α-Al2O3 [R-3c], F on O's site next to Ge on Al's site, charge -1, spin 1/2, about C1 symmetry, nucleus: Ge with 2 O at 1.94 to 1.95 Å, part of the defect and with the most spin by HSE (remark: this charge is never the stable one; the isotropic part lacks core polarization) → isotropic component of the germanium-73 hyperfine tensor -5.23 MHz, ⁷³Ge axial hyperfine parameter b (defined by A∥ = a + 2b) -44.8 MHz
zinc-blende GaAs [F-43m], Si on Ga's site next to a vacancy of As, charge +1, spin 1/2, about Cs symmetry by r2SCAN on HSE06 geometries (remark: this charge is never the stable one) → total spin-up minus spin-down population of the As atoms 0.33 electrons, total spin-up minus spin-down population of the Ga atoms 0.24 electrons, total spin-up minus spin-down population of the Si atoms 0.43 electrons
polar orthorhombic (Pca21) ZrO2 with Al on 3.12% of the cation sites and V on 3.12% of the cation sites, stress-free, one quasi-random Zr30AlVO64 cell, lowest unconstrained path found for polarization reversal in 32 formula units by HSE06 on r2SCAN+rVV10 geometries → calculated bandgap (at the transition state) 3.6 eV
Ir growth on Ir(211) by thermal ALD with successive exposures to Ir(hexafluoroacetylacetonate)(CO)2, O2 and H2, doses: 10 Pa for 2 s then 100 Pa for 10 s then 100 Pa for 10 s, with 5 s purges, hfac: hexafluoroacetylacetonate by a mean-field microkinetic model on rev-vdW-DF2 (worse than guessing on published processes) (remark: this model missed its lab check; every site acts as a step edge in the model; the precursor already loosens a ligand as it lands; the model has no sink for the precursor's carbon, so any that stays limits growth; the precursor may go on decomposing, so the real window may end far lower; the film may be impure) → T_low of the atomic layer deposition window, scanned from 50 to 400 °C 125 °C